Within rev-vdW-DF2, the band of the bend of OH bonded to Ru and Si (one mode per cell) at the reacting site after the step O-Ru(C5H5)* + HCOOH → O-Ru(O2CH)* + CpH (earlier: RuCp2 binds at O-H and loses Cp as CpH) on Q³ α-cristobalite SiO2(101) surface (4.9 SiOH nm⁻²) (1.6 nm² per periodic cell) (remark: not checked against measurements; the product may have lower forms) is found to have an IR intensity per cell with the field normal to the surface of 37 km/mol.

The band of the antisymmetric deformation of SiH3 bonded to Si (2 modes per cell) at the reacting site after the step SiH3CH3(g) → SiH3* + CH3* (at the two atoms of one dimer (bare Si and bare Si)) on otherwise hydrogen-saturated 2×1 silicon (001) surface (2.4 nm² per periodic cell) was studied in rev-vdW-DF2 (remark: not checked against measurements; the product may have lower forms), where its IR intensity per cell with the field normal to the surface equals 2.3 km/mol.

Within r2SCAN+rVV10, the band of the symmetric C-H stretch of CH3 bonded to Si (one mode per cell) at the reacting site after the step SiHMe3 → SiMe3* + H* on adsorbate-free Ru(0001) (1.0 nm² per periodic cell) (remark: not checked against measurements; the product may have lower forms) is found to have an IR intensity per cell with the field normal to the surface of 9.0 km/mol.

The band of the Zn-C stretch of CH2 bonded to C and Zn (one mode per cell) at the reacting site after the step ZnEt2 → ZnEt* + Et* on bare Ir(111) (1.0 nm² cell) was studied in rev-vdW-DF2 (remark: not checked against measurements; the product may have lower forms), where its IR intensity per cell with the field normal to the surface equals 2.0 km/mol.